| Crystal | Space group | System | Functional | Remark | Result | experiment |
|---|---|---|---|---|---|---|
| AlScPAs | R3m | (11-20) in-plane biaxial strain of +0.5% | B1WC | - | calculated bandgap 1.7 eV | - |
| Mg2ScAu | P4mm | - | GGA-PBEsol | - | density of states within about 0.2 eV of the Fermi energy 0.473 states/eV per atom; Voigt–Reuss–Hill shear modulus 29.34 GPa; E_VRH 75.58 GPa; elastic stiffness c11 89.02 GPa; elastic stiffness c12 56.24 GPa; elastic stiffness c13 49.94 GPa | - |
| Mg4GeSiO8 | P3m1 | - | GGA-PBEsol | - | θD from elastic constants 635.4 K | - |
| Na4KI5 | R-3m | - | LDA | - | enthalpy of formation -1.6 eV/atom | - |
| Nb4S3Se5 | P3m1 | - | optB86b-vdW | - | density of states within about 0.4 eV of the Fermi energy 0.735 states/eV per atom | - |
| AuLa2Ca | R-3m | - | r²SCAN | without LO-TO splitting | highest Γ-point phonon frequency 123 cm-1 | - |
| CuPdBa2Sb2 | P-6m2 | - | r²SCAN | - | calculated bandgap 0.0 eV | - |
| aluminum phosphide (AlP) | P42/mnm | - | PET-OMAD-S (machine-learned potential) | - | cell volume per atom 21 A^3/atom | - |
| MnRb2Cl4Br2 | I4/mmm | - | MN15-L | - | net magnetic moment μ 0.3 μB/atom | - |
| β-Sn | I41/amd | +3% uniaxial strain along [110], other dimensions held | GGA-PBEsol | - | room-temperature resistivity 11 μΩ·cm | unstrained Sn (I41/amd): resistivity 12 μΩ cm (293 K) |
| C54 titanium disilicide | - | uniaxial [100] strain of +1.2% | HSE | - | density of states within about 0.2 eV of the Fermi energy 0.276 states/eV per atom; strain energy Es 1.842 meV per atom; axial stress under uniaxial loading (tensile positive) 3.609 GPa | - |
| CuPdCa2 | Fm-3m | - | HSE | - | calculated bandgap 0.0 eV | - |